WTiO4 (100) surface (I-4m2, No. 119), 3.9-Å-thick slab
functional: DFT-PBEsol
density of states within about 0.2 eV of the Fermi level: 0.496 states/eV per atom

ordered Mg0.5Zn0.5Se (R3m, No. 160)
functional: PET-OMAD-S+D3(BJ) (machine-learned potential)
lowest optical phonon at the zone centre (negative if imaginary): 45.46 cm⁻¹

HfSnSeS3, sheet
functional: SCAN
ionization energy: 6.43 eV

orthorhombic MnCoSi (010) surface (Pnma, No. 62), 7.2-Å-thick slab
functional: DFT-PBEsol
work function: 4.78 eV

TaW3S8 (Pmm2, No. 25), neutral tungsten vacancy (site 3 of 3), vs. pure elements, 24 atoms/cell
functional: PBE+D3(BJ)
defect formation energy: 6.41 eV

Hf4CP4 (100) surface (I4/mmm, No. 139), 9.1-Å-thick slab
functional: PET-OMat-S+D3(BJ) (machine-learned potential)
surface energy: 0.97 J/m2

Mg6AgIn (P4/mmm, No. 123), lithium atom occupying a magnesium lattice site (next to 4 In and 8 Mg), 1 out of 24
functional: DFT-r2SCAN
remark: doubtful: it includes the strain energy of another functional's geometry
substitution energy: -0.27 eV

AuCu (Pmmn, No. 59)
functional: DFT-PBEsol
density of states within about 0.2 eV of the Fermi level: 0.272 states/eV per atom
mean Fermi velocity: 10.46 10⁵ m/s